Computed values

## ZrPd2P2 (P-3m1)
r²SCAN results
calculated band gap: 0.00 eV